DFT results

compound; space group; case; theory; remark; result
IrCoRhAl4; Amm2; -; PBEsol; -; electronic density of states near the Fermi level (within about 0.2 eV) 0.427 states/eV per atom
Zn2HgSSe2; Cmc21; -; r2SCAN; -; m_h* (harmonic average over directions) 0.278 m0
Pb2Zn3STe4; R3m; -; optPBE-vdW; doubtful: it includes the strain energy of another functional's geometry; E_form -0.36 eV atom⁻¹
FeCoNi6; Pmm2; -; MACE-MPA-0 (machine-learned potential); -; volume per atom 11.0 A^3/atom
CaNb2S6; C2/m; -; HSE06; -; calculated minimum direct band gap 1.888 eV
CsRb4CuSb2; R-3m; -; PET-OMat-S+D3(BJ) (machine-learned potential); -; volume per atom 39.5 A^3/atom
AuZn5; Cmmm; -; r2SCAN; -; "optical reflectivity at a wavelength of 589 nm 83.92 %; imaginary refractive index (589 nm) 5.409; imaginary refractive index (193 nm) 1.799"
U2CoPtGa; Pmc21; -; PET-OMat-S (machine-learned potential); -; lowest q = 0 optical phonon frequency ν_opt (minus sign if imaginary) 58.62 cm⁻¹
HfTi2Ga4; Immm; at p = 4 GPa; r2SCAN; -; "longest Hf bond length in the first coordination shell 3.137 Å; relative volume variation -2.974 %"
ordered Cd0.5Zn0.5Te; R3m; -3% biaxial (0001) strain at constant perpendicular cell length; optB88-vdW; without LO-TO splitting; highest-frequency Γ mode without LO–TO splitting 187 cm⁻¹
NbI5; P-1; at p = 4 GPa; GLLB-SC; -; calculated minimum direct band gap 0.863 eV
Cu4PtAl5; P4/mmm; -; PBEsol; -; bulk modulus B 137 GPa